First-principles data

According to DFT-HSE06, interstitial vanadium diffusion in rhombohedral lanthanum aluminate (path: the lowest for long-range travel along one line, charge +2) (remark: rough, as the host's stress is far from linear; a rival form or path lies close; the supercell may bias an open shell's anisotropy; not checked against measurements) has a lowest principal value of the saddle's elastic dipole less the ground state's orientation average (positive if it expands the crystal) of -10.8 eV, a middle principal value of the saddle's elastic dipole less the ground state's orientation average (positive if it expands the crystal) of -6.9 eV and a highest principal value of the saddle's elastic dipole less the ground state's orientation average (positive if it expands the crystal) of 23.8 eV.
At the DFT-PBEsol level, interstitial S diffusion in rutile germanium dioxide (path: the lowest for long-range travel along one line, charge 0) (remark: a rival form or path lies close; not checked against measurements) shows a lowest principal value of the saddle's elastic dipole less the ground state's orientation average (positive if it expands the crystal) of -6.8 eV, a middle principal value of the saddle's elastic dipole less the ground state's orientation average (positive if it expands the crystal) of -3.1 eV and a highest principal value of the saddle's elastic dipole less the ground state's orientation average (positive if it expands the crystal) of 8.0 eV.
At the DFT-HSE06 level, V(Al)-mediated Sc(Al) diffusion in theta-alumina (path: the lowest for long-range travel along one line, charge -3) (remark: a rival form or path lies close; not checked against measurements) shows a lowest principal value of the saddle's elastic dipole less the ground state's orientation average (positive if it expands the crystal) of -12.9 eV, a middle principal value of the saddle's elastic dipole less the ground state's orientation average (positive if it expands the crystal) of 8.6 eV and a highest principal value of the saddle's elastic dipole less the ground state's orientation average (positive if it expands the crystal) of 10.5 eV.
At the DFT-HSE06 level, Ca migration by the interstitial mechanism in zinc-blende GaP (F-43m) (path: the lowest for long-range travel, charge +2) (remark: not checked against measurements) shows a lowest principal value of the saddle's elastic dipole less the ground state's orientation average (positive if it expands the crystal) of -7.1 eV, a middle principal value of the saddle's elastic dipole less the ground state's orientation average (positive if it expands the crystal) of 8.8 eV and a highest principal value of the saddle's elastic dipole less the ground state's orientation average (positive if it expands the crystal) of 8.8 eV.